We ran r²SCAN on the (100) surface of Cs2VOF5 (space group I4mm) (12.4 Å film) and found that its IP is 7.9 eV.

When Cu2La5Ni5 (space group #12) is calculated with r²SCAN, the DOS within ~0.4 eV of E_F is 0.667 states/eV per atom.

When AsS2Sn6Te3 (space group #12) is calculated with PBEsol, the unit-cell parameter a is 7.332 Å, the unit-cell edge length b is 12.73 Å and the c lattice constant is 7.358 Å.

We ran SCAN+rVV10 on H3Lu3SeTe2 (space group #155) and found that its E_form is -1.3 eV/atom.

When a neutral Si vacancy in Ti5GaSi2 (space group I4/mcm) (32-atom cell, from the pure elements) is calculated with PBEsol, the energy of formation is 3.4 eV.

When the (10-10) surface of SrLa2Cu6 (space group P6/mmm) (19.1 Å film) is calculated with HSE06, the DOS within ~0.2 eV of E_F is 0.604 states/eV per atom.

When a neutral missing Sb atom in As3Sb2Sc6Te (space group #12) (36 atoms/cell) is calculated with r²SCAN, the DOS within ~0.4 eV of E_F is 0.367 states/eV per atom.

When a Ta substitutional on Fe in L12 FeNi3 (1 of 8 replaced) is calculated with LDA, the DOS within ~0.4 eV of E_F is 1.017 states/eV per atom, the spin polarisation near the Fermi level is -50.32 %, the cell spin magnetic moment is 32.07 Bohr magnetons and the largest atomic spin magnetic moment is 2.834 Bohr magnetons.

We ran MGGAC on the (110) surface of MgPd2Sb (space group Fm-3m) (4.6 Å film) and found that its DOS within ~0.2 eV of E_F is 0.423 states/eV per atom.

When a Nb substitutional on Pt in Ba4O6Pt (space group #167) (1 of 4 replaced) is calculated with PBEsol, the energy of substitution is -5.6 eV.

We ran SCAN+rVV10 on PdSe (space group P42/m) and found that its DOS within ~0.4 eV of E_F is 0.350 states/eV per atom.

When AcCuF6(11-20) surface (space group #166) (10.7 Å thick film) is calculated with HSE06, the IP is 10.6 eV.

We ran PBEsol on the (001) surface of HfCoAs (space group Pnma) (10.7 Å film) and found that its workfunction is 3.9 eV.

We ran r²SCAN on HgO3Zn2(010) surface (space group #43) (15.3 Å thick film) and found that its avg. NN distance r_NN is 1.961 Å, its slab thickness d between the centres of the outermost atoms is 13.68 Å and its minimum nearest-neighbour distance is 1.851 Å.

We ran r²SCAN on Ag4CaSr (space group #5) and found that its D_calc is 6.359 g/cm³, its avg. NN distance r_NN is 2.936 Å, its average nearest-neighbor distance around Ca (CN = 16) is 3.509 Å and its average nearest-neighbor distance around Sr (CN = 16) is 3.519 Å.

When a slab model of the (100) surface of KNa2O4V (ca. 14 Å thick, in the ordered crystal's own setting, outermost O sites occupied by Se) is calculated with HSE06, the electron affinity is 4.0 eV.

When the (10-11) surface of TiAg2 (space group P6/mmm) (11.1 Å film) is calculated with rev-vdW-DF2 (remark: doubtful: it includes the strain energy of another functional's geometry), the surface energy per unit area is 1.4 J/m2.

When a slab model of the (100) surface of InScZr (~8 Å thick, outermost In replaced by Tl) is calculated with HISS+SOC, the DOS within ~0.2 eV of E_F is 0.621 states/eV per atom.

We ran AM05 on a Ti substitutional on Hf in CaHfIr (space group #129) (1 of 8 replaced) (remark: doubtful: it includes the strain energy of another functional's geometry) and found that its energy of substitution is 0.3 eV.

We ran r²SCAN on an In substitutional on Mg (next to 8 Pt and 4 Zn) in Mg3Pt4Zn (space group #12) (1 of 12 replaced) and found that its energy of substitution is 0.8 eV.

We ran HSE06 on HfFeRhAl (space group F-43m) (remark: doubtful: it includes the strain energy of another functional's geometry) and found that its E_form is -0.7 eV/atom.

We ran PET-MAD-S 1.6 (machine-learned potential) on BiFrNa2(100) surface (space group #59) (8.2 Å thick film) and found that its surface energy per unit area is 0.3 J/m2.

We ran LDA on a Sn substitutional on Al (site 1 of 2) in Al3InP4 (space group #115) (1 of 12 replaced) (remark: doubtful: it includes the strain energy of another functional's geometry) and found that its energy of substitution is 2.0 eV.

When the (11-20) surface of Ti2ZrMoC4 (space group R3m) (6.2 Å film) is calculated with PBEsol, the DOS within ~0.2 eV of E_F is 0.421 states/eV per atom.